Computed values

We ran DFT (r2SCAN) on BaCu2S2 in I4_1/amd, #141 and found that its bulk modulus K is 42 GPa. We ran DFT (r2SCAN) on Zr3MnOs2 in P-3m1, #164 and found that its bulk modulus K is 160 GPa. When Cu6SnWSe8 in F-43m, #216 is calculated with DFT (r2SCAN), the bulk modulus K is 53 GPa. We ran DFT (r2SCAN) on CaLaMgTaO6 in Pc, #7 and found that its bulk modulus K is 154 GPa. When β-NaSn is calculated with DFT (r2SCAN), the bulk modulus K is 19 GPa. When Co4Ga3Ge in Im-3m is calculated with DFT (r2SCAN), the bulk modulus K is 187 GPa. We ran DFT (r2SCAN) on Ga2Ti2O7 in P-1, #2 and found that its bulk modulus K is 208 GPa. When HfNi2B2 in I4/mmm, #139 is calculated with DFT (r2SCAN), the bulk modulus K is 254 GPa. We ran DFT (r2SCAN) on Ba3BiO in Pm-3m, #221 and found that its bulk modulus K is 41 GPa. We ran DFT (r2SCAN) on BaGdCuO2(BO3) in P4bm, #100 and found that its bulk modulus K is 119 GPa. When PTeSe3 in P2_1/m, #11 is calculated with r2SCAN+rVV10, the bulk modulus K is 23 GPa. We ran DFT (r2SCAN) on CaSc4O6 in C2/m, #12 and found that its bulk modulus K is 149 GPa.